Crystal	Case	Theory	Remark	Result
Si3N4 with an amorphous structure	reaction Si-N + H2 → Si-H + H-N of one molecule with one Si-N bond, at one 1.66 Å bond picked for a low transition state and for a low product, with the attacked Si bonded to 4 N, and the leaving N to 2 Si at an angle of 113° to the bond	rev-vdW-DF2 on r²SCAN+rVV10 geometries	the same calculation in r2SCAN+rVV10 missed its lab check on reaction energies; a learned potential made the glass; the attacked bond doesn't fully break	energy change on reaction, starting from the free gas and the gas-free glass (negative when favoured) -0.24 eV
H3PO4-induced splitting of the Si–N bond in a water-solvated silicon nitride cluster (Si(NHSiH3)2(NH2)-NHSiH3)	3 further explicit waters, etchant at 1 mol/L, associative path	ωB97M-V/SMD//B3LYP-D4	this method missed its lab check	relative electronic energy of the product complex (separated reactants set to zero) -138.4 kJ mol⁻¹
clean Ru(0001)	reaction RuO4 → RuO3* + O* at a full inhibitor layer of ethanethiol (bound by EtSH → C2H5S* + ½ H2; 6.3 per nm²), 1.57 nm² cell	optB88-vdW//r²SCAN+rVV10	not checked against measurements; the inhibitors move aside, over an unknown barrier; the top may be a constrained point on the way into the layer	energy of the transition state with respect to the separated reactants -0.35 eV; transition-state destabilization by the inhibitor (positive if raised), inhibited minus uninhibited surface at their respective best sites 4.21 eV
amorphous InGaZnO4 of low density (4.75 g/cm³)	O atom (bonded to 2 In and 1 Ga; 2.84 Å from the defect) at an O vacancy holding one H (charge -1; as H on metal; the missing O was bonded to 2 In and 1 Zn; nearest metals Zn at 1.8 Å, In at 2.3 Å, In at 2.3 Å, Ga at 3.2 Å and Ga at 3.7 Å)	HSE06 on r²SCAN geometries	such values missed their lab check; a learned potential made the glass; metals trap two of the electrons, and in HSE06 such forms are almost never as stable as charge +1	nuclear quadrupole coupling constant C_Q of ¹⁷O 4.78 MHz